Calculated properties

Task: estimate the r2SCAN+rVV10 result for an MFM capacitor at 0 V (ferroelectric: Pca21 Hf0.5Zr0.5O2 (001), both electrodes: Si-terminated CoSi2 (001)) (8 cation planes thick, ordered alloy, fluorite-type CoSi2 strained to fit the film, abrupt single-domain model, polarization counted from cubic fluorite, with 1/2 O added and 1/2 H added for each outermost cation at its top interface, polarized toward the top interface, at the interface that the polarization points toward) (remark: not checked against measurements; the electrode is strained by up to 5.1%; an electrode reconstructed).
Answer: film–electrode spacing, measured from the outermost cations to the first electrode plane 2.70 Å, electrode rumpling (first atomic layer) 0.17 Å, total Bader charge in the interface-side half of the electrode slab 7.76 e/nm², average Bader charge of the film's outermost H atoms -0.67 e, average Bader charge of the film's outermost O atoms -1.46 e and z(outermost H) − z(outermost cations) in the film (z pointing outward) 1.13 Å